Compound	Case	Theory	Remark	∫(ρ↑ − ρ↓) dV over the atom's Voronoi cell [electrons]	Ns↑ − Ns↓ in the atom's PAW sphere [electrons]	p-projected spin magnetization within the atom's PAW sphere [electrons]	d-orbital spin population in the atom's PAW sphere [electrons]
silicon (Si)	complex formed by the nitrogen interstitial and tin on a lattice site (N_{i}–Sn_{Si}), charge 0, spin 1/2, about Cs symmetry, nucleus: Si with 1 N at 1.76 Å, 3 Si at 2.32 to 2.65 Å and 1 Sn at 2.63 Å, 2.65 Å from the atom with the most spin	DFT-HSE06	sensitive to the k-mesh	0.040	0.004	0.006	0.005